transition-state theory on HSE06-D3(BJ)//r2SCAN+rVV10 run on aminated monoclinic HfO2(001), with 3.8 bridging NH2 and 3.8 bridging OH per nm², tetrakis(dimethylamido)hafnium adsorbed, 1.06 nm² cell (remark: not checked against measurements; crowded by its periodic images; the slab has a lower form) finished: Arrhenius Ea for molecular desorption at 250 °C = 1.53 eV, log10 of the first-order rate constant for molecular desorption in s⁻¹ at 150 °C = 5.6, log10 of the first-order rate constant for molecular desorption in s⁻¹ at 250 °C = 9.1, log10 of the first-order rate constant for molecular desorption in s⁻¹ at 350 °C = 11.5, log10 of the first-order rate constant for molecular desorption in s⁻¹ at 450 °C = 13.2
transition-state theory on rev-vdW-DF2//r2SCAN+rVV10 run on methylated amorphous SiO2 with 2.8 × 10¹⁴ Si-CH3/cm² and 1.4 × 10¹⁴ OH/cm² (SiOCH model), tris(tert-butoxy)(hydroxy)silane adsorbed on a full inhibitor layer of (dimethylamino)trimethylsilane (bound by SiMe3(NMe2) + H* → SiC3H9* + C2H7N; 0.7 per nm²), 1.45 nm² cell, gas at 10 Pa (remark: not checked against measurements; one patch of a glass that a learned potential made; the slab may have a lower form; with estimated vibrations) finished: log10(equilibrium coverage) of the molecularly adsorbed species at 250 °C, as a fraction of sites and with reactions neglected = -8.2
transition-state theory on optB88-vdW//r2SCAN+rVV10 run on bare (100) face of TiN, reaction [C4H10N]* + Mo(CO)6 → [C4H10N]Mo(CO)5* + CO at a full inhibitor layer of butylamine (bound by BuNH2 → C4H10N* + ½ H2; 5.6 per nm²), less one molecule per cell,, 1.78 nm² cell, gas at 10 Pa (remark: not checked against measurements; from a constrained structure, not a true saddle; with estimated vibrations) finished: Arrhenius activation energy referenced to the adsorbed state at 250 °C = 1.78 eV, log10[k(250 °C)/s⁻¹] for the adsorbed precursor state reacting = -4.0, log kb (base 10, backward reaction, s⁻¹) at 250 °C = 3.7, decadic logarithm of the reaction probability per incident molecule at 250 °C = -18.4